Simulation summary

Sc5AuGa2 (space group I4/mcm)
functional: r2SCAN
remark: metallic, and in good metals electrons carry most of the heat
ratio of bulk modulus to shear modulus: 2.21
speed of sound (longitudinal): 4.90 km s⁻¹
shear-wave speed c_s: 2.60 km s⁻¹
average elastic wave velocity v_m: 2.91 km s⁻¹
Debye temperature θ_D: 314 K
minimum lattice thermal conductivity κ_min: 0.74 W m-1 K-1

La7Pt3 (space group P63mc)
functional: r2SCAN
remark: metallic, and in good metals electrons carry most of the heat
ratio of bulk modulus to shear modulus: 3.41
speed of sound (longitudinal): 2.81 km s⁻¹
shear-wave speed c_s: 1.29 km s⁻¹
average elastic wave velocity v_m: 1.46 km s⁻¹
Debye temperature θ_D: 138 K
minimum lattice thermal conductivity κ_min: 0.31 W m-1 K-1